Computed values

Crystal, Space group, Case, Functional, Remark, Result, measured
Li3Pb, Fm-3m, "neutral Li vacancy (next to 8 Li), 32-atom cell, Pb-rich", r2SCAN, -, energy of formation 0.59 eV, -
trigonal gallium aluminum nitride GaAlN₂, P3m1, -, HSE06, -, computed maximum gap around the Fermi energy 4.146 eV; computed energy of the lowest unoccupied state relative to the highest occupied state 4.146 eV, -
cubic strontium titanium tin oxide Sr₂TiSnO₆, Fm3̄m, -, PBE+U, -, computed band gap Eg 2.98 eV, -
In3Ga3P2As4, P2, "Si substituting for P, 1 in 4", PET-MAD-S 1.6 (machine-learned potential), -, substitution energy E_sub 1.42 eV, -
HfWO4, Cmmm, -, PBE, -, cell volume per atom 12.2 A^3/atom, -
ZrSi, -, "(010) film, about 10 Å thick", PBE, -, work function 3.51 eV, -
Pb3Bi5SbTe12, -, sheet, r2SCAN, -, valence band maximum below the vacuum level 5.55 eV, -
tetragonal lithium tetraselenophosphate(100) surface, I4̄2m, 14.9 Å film, PET-OMAD-S+D3(BJ) (machine-learned potential), -, γ_surf 0.62 J/m², -
orthorhombic hafnium zirconium titanium oxide HfZrTi₂O₈, Imm2, "vanadium incorporated on the titanium sublattice (site 2 of 2), 1 in 6", PBEsol, doubtful, total magnetic moment per cell 0.998 Bohr magnetons, -
rhombohedral antimony sulfide, R3̄m, "sheet, 3 layers", PBE+D3(BJ), -, EA 5.12 eV, -
trigonal indium gallium arsenide InGaAs₂(112̄0) surface, P3m1, 4.1 Å film, PBEsol, -, γ_surf 0.44 J/m², -
Sr3Ca5, I4/mmm, -, MACE-MPA-0 (machine-learned potential), -, arithmetic mean of the Voigt and Reuss shear moduli 6.42 GPa; E_VRH 16.92 GPa; maximum zone-centre phonon frequency ω_max of the modelled cell 136.9 1/cm; mixing energy relative to Sr and Ca in the Fm3̄m structure 16.85 meV atom⁻¹; isotropic Poisson ratio (VRH) 0.317; longitudinal wave velocity of the polycrystalline aggregate 3.420 km s⁻¹, -
monoclinic Al₆SbPAs₄, Cm, -, PBE, -, enthalpy of mixing ΔH_mix from the Imm2 end members Al₃PAs₂ and Al₃SbAs₂ 9.689 meV atom⁻¹, -
C49 titanium disilicide(001) surface, Cmcm, 7.2 Å film, LDA, -, work function 4.67 eV, TiSi2 (Fddd): work function 3.95 eV
orthorhombic Pt-Cu compound PtCu₅, Cmmm, -, MACE-MPA-0 (machine-learned potential), -, cell volume per atom 12.7 A^3/atom, -
2H-MoS2, P63/mmc, "In substituting for Mo, under +1% of biaxial strain in the (0001) plane, 1 in 8", PBE, doubtful, computed maximum gap around the Fermi energy 0.409 eV, -